First-principles data

| crystal | space group | method | excess of the least direct gap over the band gap by DD-r2SCANH [eV] |
|---|---|---|---|
| CsHI2 | I4/mcm, no. 140 | DD-r2SCANH with spin-orbit coupling | 0.14 |
| MgSnSb2Br4 | P3m1, no. 156 | DD-r2SCANH with spin-orbit coupling | 0.00 |